With r2SCAN+rVV10, we obtain for an F atom (in F3S, which has no bond to the surface; bonded to S; one of 3 alike) of reacted SF6 (split into F3S (with no bond to the surface) and 3 × F (on Ru)) on (2×2)-O/Ru(0001) (0.25 ML, hcp hollow) (at a coverage of 0.99/nm²) (remark: other products may be lower) an internuclear distance of the fluorine-sulfur bond of 1.57 angstrom and a Δz above the uppermost heavy atom of the adsorbate-free surface of 3.0 angstrom.
With r2SCAN+rVV10, we obtain for an F atom (in F3S; bonded to S; one of 3 alike) of reacted SF6 (split into F3S (on Co) and 3 × F (on Si)) on CoSi₂(111) (bare, Si-Co-Si termination) (at a coverage of 0.91/nm²) (remark: other products may be lower) an internuclear distance of the fluorine-sulfur bond of 1.57 angstrom and a Δz above the uppermost heavy atom of the adsorbate-free surface of 2.8 angstrom.
Calculations on an F atom (bonded to S; one of 5 alike) of intact adsorbed SF6 on bare, unpassivated (1̄11) surface of the monoclinic polymorph of HfO₂ (at a coverage of 0.76/nm²) with r2SCAN+rVV10 yield an internuclear distance of the fluorine-sulfur bond of 1.56 angstrom and a Δz above the uppermost heavy atom of the adsorbate-free surface of 3.5 angstrom.